Computed values

RuPSe [P2_1/c], 3 GPa by PET-MAD-S 1.6 (machine-learned potential) -> average volume per atom 16 A^3/atom
LiInTe2 (lithium indium telluride) [P-3m1] by DFT (r2SCAN) -> electron effective mass m* 0.25 m_e
NaAg3ZrS4 [P-43m] by MS2 -> average volume per atom 25 A^3/atom
BaNiF6 (barium hexafluoronickelate(IV)) [R-3m] by SevenNet-0+D3(BJ) (machine-learned potential) -> average volume per atom 14 A^3/atom
La3RuSb [Pm-3m] by HISS -> density of electronic states g(E) within roughly 0.2 eV on either side of the Fermi level 0.691 states/eV per atom, Hill shear modulus 22.62 GPa, isotropic Young's modulus in the Voigt–Reuss–Hill (VRH) scheme 59.90 GPa, Poisson's ratio νH in the Hill approximation 0.324, aggregate compressional wave velocity VP 3.608 km s⁻¹, transverse acoustic velocity vT in polycrystalline form 1.841 km s⁻¹
Pd6AgAu3In2 [Cm] by HISS -> average volume per atom 16 A^3/atom
Ag2ZnSnS4 (silver zinc tin sulfide) [Pc], +0.75% isotropic strain within the (001) plane by DFT (PBEsol) -> average volume per atom 22 A^3/atom
Al4NP2Bi [Pmm2] by N12 (remark: doubtful: it relaxed to a cell whose proportions differ from the given one's by over 8%) -> average volume per atom 19 A^3/atom